DFT results

AgAuZnGa (space group F-43m) | r2SCAN | Ag 4d orbital occupancy per atom 9.8 | DOS-weighted average of E − EF over occupied Ag 4d states -5.68 eV | Au 5d orbital occupancy per atom 9.7 | DOS-weighted average of E − EF over occupied Au 5d states -5.44 eV | Zn 3d orbital occupancy per atom 10 | DOS-weighted average of E − EF over occupied Zn 3d states -8.12 eV
Ba2FeO3F (space group P4/nmm) | r²SCAN+U | F 2p orbital occupancy per atom 5.8 | barycentre of the filled part of the F 2p band referenced to the valence band edge Ev -4.03 eV
orthorhombic CaCl2 (space group Pnnm) | r²SCAN+rVV10 | Cl 3p orbital occupancy per atom 5.8 | barycentre of the filled part of the Cl 3p band referenced to the valence band edge Ev -1.07 eV
Zn15Ga (space group P-6m2) | r2SCAN | Zn 3d orbital occupancy per atom 10 | DOS-weighted average of E − EF over occupied Zn 3d states -7.98 eV | Ga 4s orbital occupancy per atom 1.6 | DOS-weighted average of E − EF over occupied Ga 4s states -7.12 eV | Ga 4p orbital occupancy per atom 3.5 | DOS-weighted average of E − EF over occupied Ga 4p states -4.28 eV
La4CuZn3 (space group P4/mmm) | r2SCAN | Zn 3d orbital occupancy per atom 9.9 | DOS-weighted average of E − EF over occupied Zn 3d states -7.20 eV
Ag2PuI6 (space group R3) | r²SCAN+rVV10 | Ag 4d orbital occupancy per atom 9.9 | barycentre of the filled part of the Ag 4d band referenced to the valence band edge Ev -3.09 eV | Pu 6d orbital occupancy per atom 2.4 | Pu 5f orbital occupancy per atom 5.1 | barycentre of the filled part of the Pu 5f band referenced to the valence band edge Ev -1.64 eV | I 5p orbital occupancy per atom 5.2
Cu2In2TeS3 (space group C2) | r2SCAN | Cu 3d orbital occupancy per atom 9.8 | barycentre of the filled part of the Cu 3d band referenced to the valence band edge Ev -1.84 eV | In 5s orbital occupancy per atom 1.0 | barycentre of the filled part of the In 5s band referenced to the valence band edge Ev -6.80 eV | In 5p orbital occupancy per atom 1.6 | Te 5s orbital occupancy per atom 1.7
LuV2O6 (space group P-1) | r²SCAN+U | O 2p orbital occupancy per atom 4.8 | barycentre of the filled part of the O 2p band referenced to the valence band edge Ev -3.97 eV